r²SCAN+rVV10 predicts that Cr2GeTe6V in No. 146 has a band centre from the Fermi level (filled shells, V 3d) of -1.58 eV, an electrons per atom (filled shells, Te 5s) of 1.8, a band centre from the Fermi level (filled shells, Te 5s) of -11.31 eV, an electrons per atom (filled shells, Te 5p) of 4.4 and a band centre from the Fermi level (filled shells, Te 5p) of -2.83 eV.

r²SCAN+rVV10 predicts that AsLa4SnTe2 in No. 10 has a band centre from the Fermi level (filled shells, Te 5s) of -11.87 eV, an electrons per atom (filled shells, Te 5p) of 4.4 and a band centre from the Fermi level (filled shells, Te 5p) of -3.62 eV.

r²SCAN+rVV10 predicts that As4La8PSe3 in No. 166 has a band centre from the Fermi level (filled shells, As 4p) of -2.49 eV, an electrons per atom (filled shells, P 3p) of 3.8, a band centre from the Fermi level (filled shells, P 3p) of -2.54 eV, an electrons per atom (filled shells, Se 4p) of 4.5 and a band centre from the Fermi level (filled shells, Se 4p) of -4.17 eV.

r²SCAN+rVV10 predicts that AsSi3Te3Y8 in No. 166 has a band centre from the Fermi level (filled shells, As 4p) of -2.83 eV, an electrons per atom (filled shells, Te 5s) of 1.6, a band centre from the Fermi level (filled shells, Te 5s) of -12.15 eV, an electrons per atom (filled shells, Te 5p) of 4.5 and a band centre from the Fermi level (filled shells, Te 5p) of -3.80 eV.

r²SCAN+rVV10 predicts that AlLa2Sb4 in No. 115 has a band centre from the Fermi level (filled shells, Sb 5s) of -9.55 eV, an electrons per atom (filled shells, Sb 5p) of 3.5 and a band centre from the Fermi level (filled shells, Sb 5p) of -2.85 eV.

r²SCAN+rVV10 predicts that Ge3Te5Y8 in No. 166 has a band centre from the Fermi level (filled shells, Te 5s) of -12.42 eV, an electrons per atom (filled shells, Te 5p) of 4.6 and a band centre from the Fermi level (filled shells, Te 5p) of -4.08 eV.

r²SCAN+rVV10 predicts that Na2TlHgCl6 in R3 has a band centre from the Fermi level (filled shells, Cl 3p) of -2.91 eV.

DFT (r2SCAN) gives As5SeY6 in No. 12 a band centre from the Fermi level (filled shells, Se 4p) of -4.54 eV.

r²SCAN+rVV10 predicts that Ac4I5Tl in No. 12 has a band centre from the Fermi level (filled shells, Ac 5f) of -3.83 eV, an electrons per atom (filled shells, I 5p) of 5.1 and a band centre from the Fermi level (filled shells, I 5p) of -4.85 eV.

DFT (r2SCAN) gives CDy3Pb in No. 221 a band centre from the Fermi level (filled shells, C 2p) of -2.58 eV.

r²SCAN+rVV10 gives STeZr in No. 186 a band centre from the Fermi level (filled shells, S 3p) of -4.08 eV.

r²SCAN+rVV10 gives La5S4Sb in No. 139 a band centre from the Fermi level (filled shells, Sb 5p) of -2.52 eV, an electrons per atom (filled shells, S 3p) of 4.5 and a band centre from the Fermi level (filled shells, S 3p) of -4.54 eV.